r²SCAN+rVV10 predicts that TlRhCl6 (No. 5) has a shortest Rh–Cl distance of 2.33 angstrom and a shortest Tl–Cl distance of 2.61 angstrom.
r²SCAN+U predicts that sodium manganese phosphate (NaMnPO4) (No. 63) has a shortest P–O distance of 1.53 angstrom, a shortest Mn–O distance of 2.09 angstrom and a shortest Na–O distance of 2.27 angstrom.
r²SCAN+rVV10 predicts that TlAg2AsSe4 (No. 23) has a shortest As–Se distance of 2.34 angstrom, a shortest Ag–Se distance of 2.59 angstrom and a shortest Tl–Se distance of 3.32 angstrom.
r²SCAN predicts that ZrMnAu6 (No. 12) has a shortest Au–Au distance of 2.87 angstrom, a shortest Mn–Au distance of 2.87 angstrom and a shortest Zr–Au distance of 2.91 angstrom.
r²SCAN+rVV10 predicts that Ba2TaS4 (I4/mmm) has a shortest Ta–S distance of 2.39 angstrom and a shortest Ba–S distance of 3.08 angstrom.
r²SCAN predicts that Pd3Pt2Sb (No. 65) has a shortest Pd–Pd distance of 2.77 angstrom and a shortest Pt–Sb distance of 2.78 angstrom.
r²SCAN+rVV10 gives (CO2)(Cl2) (C2/m) a shortest C–O distance of 1.16 angstrom and a shortest Cl–Cl distance of 1.99 angstrom.
r²SCAN+rVV10 predicts that CsCeFeSe3 (Cmcm) has a shortest Fe–Se distance of 2.44 angstrom, a shortest Ce–Se distance of 2.91 angstrom and a shortest Cs–Se distance of 3.60 angstrom.
r²SCAN predicts that La2MgGaS5 (No. 36) has a shortest Ga–S distance of 2.27 angstrom, a shortest Mg–S distance of 2.51 angstrom and a shortest La–S distance of 2.92 angstrom.
r²SCAN predicts that Ti6NbCo5 (No. 71) has a shortest Ti–Co distance of 2.55 angstrom and a shortest Ti–Nb distance of 2.64 angstrom.
r²SCAN gives Rb6IrF12 (No. 148) a shortest Ir–F distance of 1.89 angstrom and a shortest Rb–F distance of 2.64 angstrom.
r²SCAN+rVV10 gives HfSnF6 (No. 13) a shortest Hf–F distance of 2.03 angstrom and a shortest Sn–F distance of 2.18 angstrom.